{"compound": "Sr3WO6", "space_group": "R-3", "system": "temperature: 900, phases: crystal", "method": "r2SCAN+rVV10", "AIMD crystal volume at 900 K [Å³ per atom]": 16.23}
{"compound": "hexagonal Nb3Te4", "space_group": "P63/m", "method": "HSE", "calculated energy gap [eV]": 0.00, "experimental value": "band gap = 0 eV (Nb3Te4 type, a metal, no gap)"}
{"compound": "ZnIn2As2Se", "space_group": "Imm2", "system": "(100) surface", "method": "RPBE", "nitrogen adsorption energy calculated with the RPBE functional [eV]": 2.01}
{"compound": "Rb2Ti2O5", "space_group": "C2/m", "method": "HSE", "net magnetization [μB per atom]": 0.00}
{"compound": "orthorhombic RbCu2I3", "space_group": "Pnma", "system": "(100) slab", "method": "r²SCAN", "γ_surf [J m-2]": 0.09}
{"compound": "monoclinic K2Cu2ThTe4", "space_group": "C2/m", "system": "neutral copper-site vacancy", "method": "r²SCAN", "M_tot(with vacancy) − M_tot(pristine) [Bohr magnetons]": 0.00}
{"compound": "tetragonal CuIn2AsTe2", "space_group": "I-4m2", "method": "HSE", "calculated minimum vertical gap between the valence and conduction bands [eV]": 0.63}
{"compound": "orthorhombic Nb4SiTe4", "space_group": "Pbam", "system": "(210) slab", "method": "r2SCAN+rVV10", "γ_surf [J m-2]": 0.18}